{"compound": "La16VSi11", "space_group": "P-4", "system": "(001) surface", "method": "r²SCAN", "remark": "perhaps lowered by a distortion", "γ_surf [J/m²]": 0.88}
{"compound": "intermetallic Li2RhIn", "space_group": "F-43m", "system": "(110) surface plane", "method": "r²SCAN", "γ_surf [J/m²]": 1.03}
{"compound": "intermetallic TiPt2Cu", "space_group": "I4/mmm", "system": "(112) surface plane", "method": "r2SCAN+rVV10", "γ_surf [J/m²]": 2.34}
{"compound": "CsSmO2", "space_group": "P63/mmc", "system": "(0001) surface", "method": "r²SCAN", "remark": "may be polar", "γ_surf [J/m²]": 1.65}
{"compound": "intermetallic FeNi3Be2", "space_group": "P4/mmm", "system": "(101) surface plane", "method": "r²SCAN", "γ_surf [J/m²]": 2.67}
{"compound": "intermetallic SrPd2Pt3", "space_group": "P6/mmm", "system": "(10-11) surface plane", "method": "r²SCAN", "γ_surf [J/m²]": 1.62}
{"compound": "ordered In0.0625Ga1.9375O3", "space_group": "P1", "system": "(111) surface plane", "method": "r²SCAN", "γ_surf [J/m²]": 1.40}
{"compound": "MgZn2S3 (magnesium zinc sulfide)", "space_group": "Fdd2", "system": "(010) surface plane", "method": "r2SCAN+rVV10", "γ_surf [J/m²]": 0.71}